{"compound": "Sc5SnS4", "space_group": "I4/m", "method": "PET-OMat-S (machine-learned potential)", "formation energy [eV/atom]": -1.6}